Calculated properties

Q: What does PBEsol give for zirconium monoboride (ZrB) (R-3m, No. 166)?
A: The B0 is 160 GPa.